Simulation summary

crystal; case; theory; remark; O K-edge onset energy relative to that of the same atom in the defect-free cell [eV]; E_centroid(with defect) − E_centroid(without defect) for the same atom's O K-edge absorption [eV]
amorphous In-Zn oxide (In:Zn = 2:1); "O atom (neighbours In at 2.21 Å (which has 5 O), In at 2.29 Å (5 O), In at 2.31 Å (5 O), In at 2.39 Å (5 O); 1.84 Å from the defect) at an O vacancy (charge +2; the missing O was bonded to 4 In and 1 Zn; nearest metals In at 2.3 Å, In at 2.3 Å, Zn at 2.4 Å, In at 2.4 Å and In at 2.5 Å)"; LAK with a full core hole on r2SCAN geometries; "such values missed their lab check; a learned potential made the glass"; 0.07; -0.69
amorphous ternary oxide containing indium and gallium in a mole ratio of 1 to 2; "O atom (neighbours Ga at 1.83 Å (which has 4 O), Ga at 1.85 Å (4 O), In at 2.53 Å (6 O); 2.79 Å from the defect) at an O vacancy (charge +2; the missing O was bonded to 1 In and 3 Ga; nearest metals Ga at 1.8 Å, Ga at 2.3 Å, In at 2.8 Å, Ga at 3.2 Å and Ga at 3.5 Å)"; r2SCAN with half a core hole; "such values missed their lab check; a learned potential made the glass"; -0.20; -0.03
amorphous ternary oxide containing indium and zinc in a mole ratio of 1 to 3; "O atom (neighbours In at 2.16 Å (which has 5 O), In at 2.21 Å (5 O), In at 2.32 Å (5 O), Zn at 2.48 Å (5 O); 1.65 Å from the defect) at an O vacancy (charge +2; the missing O was bonded to 3 In and 1 Zn; nearest metals In at 2.0 Å, Zn at 2.3 Å, In at 2.4 Å, In at 2.7 Å and In at 3.5 Å)"; LAK with a full core hole on r2SCAN geometries; "such values missed their lab check; a learned potential made the glass; includes a lasting rearrangement of the glass"; -0.56; -1.01
amorphous ternary oxide containing gallium and zinc in a mole ratio of 1 to 1; "O atom (of a hydroxyl; neighbours Ga at 1.88 Å (which has 5 O), Zn at 2.02 Å (4 O); H at 0.994 Å; 0.99 Å from the defect) at interstitial H (charge +1; as a hydroxyl; nearest metals Zn at 2.2 Å, Ga at 2.3 Å, Zn at 2.4 Å, Zn at 2.6 Å and Ga at 2.6 Å)"; LAK with a full core hole on r2SCAN geometries; "such values missed their lab check; a learned potential made the glass"; 1.97; 0.88
InGaZnO4 quenched into the amorphous state at 3 K ps⁻¹; "O atom (of a hydroxyl; neighbours Zn at 2.01 Å (which has 4 O), Zn at 2.03 Å (4 O), In at 2.19 Å (6 O); H at 1.004 Å; 1.0 Å from the defect) at interstitial H (charge +1; as a hydroxyl; nearest metals Zn at 2.4 Å, Zn at 2.4 Å, In at 2.6 Å, Zn at 2.7 Å and In at 2.9 Å)"; LAK with a full core hole on r2SCAN geometries; "such values missed their lab check; a learned potential made the glass"; 1.57; 0.93
amorphous ternary oxide containing indium and gallium in a mole ratio of 1 to 1; "O atom (of a hydroxyl; neighbours In at 2.18 Å (which has 5 O), In at 2.18 Å (6 O), In at 2.39 Å (6 O); H at 0.976 Å; 0.98 Å from the defect) at interstitial H (charge +1; as a hydroxyl; nearest metals In at 2.5 Å, In at 2.6 Å, In at 2.7 Å, Ga at 2.8 Å and Ga at 2.8 Å)"; r2SCAN with half a core hole; "such values missed their lab check; a learned potential made the glass; includes a lasting rearrangement of the glass"; 2.40; 1.56
amorphous In-Zn oxide (In:Zn = 1:2); "O atom (neighbours Zn at 1.97 Å (which has 4 O), Zn at 2.01 Å (4 O), In at 2.15 Å (6 O), Zn at 2.20 Å (4 O); 3.18 Å from the defect) at an O vacancy (charge 0; the missing O was bonded to 2 In and 2 Zn; nearest metals In at 1.7 Å, Zn at 2.1 Å, Zn at 2.4 Å, In at 2.6 Å and Zn at 3.2 Å)"; r2SCAN with half a core hole; "such values missed their lab check; a learned potential made the glass; it may ionize in a larger cell"; -0.05; -0.07
a-InGaZnO (In:Ga:Zn = 2:3:1); "O atom (neighbours Ga at 1.81 Å (which has 4 O), Ga at 1.85 Å (3 O), In at 2.24 Å (6 O); 3.26 Å from the defect) at an O vacancy (charge 0; the missing O was bonded to 1 In and 2 Ga; nearest metals Ga at 1.7 Å, Ga at 1.8 Å, In at 2.6 Å, In at 3.2 Å and Zn at 3.5 Å)"; LAK with a full core hole on r2SCAN geometries; "such values missed their lab check; a learned potential made the glass"; -0.36; 0.32
amorphous In-Ga-Zn oxide (In:Ga:Zn = 5:1:3); "O atom (of a hydroxyl; neighbours Ga at 1.97 Å (which has 4 O), In at 2.16 Å (5 O), Zn at 2.35 Å (5 O); H at 0.994 Å; 0.99 Å from the defect) at interstitial H (charge +1; as a hydroxyl; nearest metals Ga at 2.3 Å, In at 2.5 Å, Ga at 2.8 Å, In at 2.9 Å and Zn at 3.0 Å)"; r2SCAN with half a core hole; "such values missed their lab check; a learned potential made the glass; includes a lasting rearrangement of the glass"; 1.72; 1.45
a-InGaZnO (In:Ga:Zn = 1:3:6); "O atom (neighbours Ga at 1.90 Å (which has 4 O), Zn at 1.97 Å (4 O), Zn at 2.02 Å (4 O), Zn at 2.09 Å (4 O); 1.88 Å from the defect) at an O vacancy (charge +2; the missing O was bonded to 1 Ga and 2 Zn; nearest metals Zn at 1.8 Å, Ga at 2.4 Å, Zn at 2.5 Å, Zn at 2.7 Å and Ga at 2.8 Å)"; r2SCAN with a full core hole; "such values missed their lab check; a learned potential made the glass; includes a lasting rearrangement of the glass"; 0.26; -0.23
amorphous ternary oxide containing gallium and zinc in a mole ratio of 5 to 1; "O atom (neighbours Ga at 1.87 Å (which has 4 O), Ga at 1.92 Å (4 O), Ga at 1.92 Å (4 O); 2.08 Å from the defect) at an O vacancy (charge +2; the missing O was bonded to 4 Ga; nearest metals Ga at 2.0 Å, Ga at 2.1 Å, Ga at 2.3 Å, Ga at 2.4 Å and Ga at 3.6 Å)"; LAK with a full core hole on r2SCAN geometries; "such values missed their lab check; a learned potential made the glass"; 0.23; -0.49
amorphous In-Ga-Zn oxide (In:Ga:Zn = 1:4:1); "O atom (of a hydroxyl; neighbours Ga at 1.84 Å (which has 5 O), Zn at 1.93 Å (4 O); H at 0.993 Å; 0.99 Å from the defect) at interstitial H (charge +1; as a hydroxyl; nearest metals Zn at 2.5 Å, Ga at 2.5 Å, Ga at 2.6 Å, Zn at 2.6 Å and Ga at 2.7 Å)"; r2SCAN with a full core hole; "such values missed their lab check; a learned potential made the glass"; 1.80; 1.44